rev-vdW-DF2 run on Ta2RuAl3 in P63/mmc, No. 194 (remark: doubtful: it includes the strain energy of another functional's geometry) finished: enthalpy of formation = -0.41 eV/atom
BEEF-vdW run on ordered InP0.25As0.25Sb0.5 in I-4, No. 82 finished: enthalpy of formation = -0.15 eV/atom
r2SCAN+D3(BJ) run on ordered In0.25Ga0.75Sb0.5As0.5 in Amm2, No. 38 (remark: doubtful: it includes the strain energy of another functional's geometry) finished: enthalpy of formation = -0.26 eV/atom
DFT (r2SCAN) run on ordered ZrHf0.75Ti0.25Ge in I-42m, No. 121 finished: enthalpy of formation = -0.71 eV/atom
DFT (r2SCAN) run on SrNiZnGe2 in I4mm, No. 107 finished: enthalpy of formation = -0.39 eV/atom
MS-B86bl run on Ti4CuInC2 in P-6m2, No. 187 finished: enthalpy of formation = -0.58 eV/atom
hybrid DFT (HSE06) run on In2STe2 in Imm2, No. 44 finished: enthalpy of formation = -0.48 eV/atom
DFT (r2SCAN) run on BaMgAsH in P3m1, No. 156 finished: enthalpy of formation = -1.00 eV/atom
SevenNet-0 (machine-learned potential) run on BaSr2Ca3Mg6 in C2/m, No. 12 finished: enthalpy of formation = -0.05 eV/atom
TM run on TiGeSi in F222 finished: enthalpy of formation = -0.65 eV/atom
hybrid DFT (HSE06) run on NbV5 in Cmmm, No. 65 finished: enthalpy of formation = 0.04 eV/atom
DFT (LDA) run on Y2ZnSb in Amm2, No. 38 finished: enthalpy of formation = -0.78 eV/atom
DFT (LDA) run on KRbZrClI3Br2 in P1, No. 1 finished: enthalpy of formation = -1.84 eV/atom
DFT (r2SCAN) run on Zr8Si3Ge in P422 finished: enthalpy of formation = -0.83 eV/atom
HSE06+D3(BJ) run on TiPt3S8 in P-3m1, No. 164 finished: enthalpy of formation = -0.77 eV/atom
AM05 run on CaBiO2I in I4mm, No. 107 finished: enthalpy of formation = -1.83 eV/atom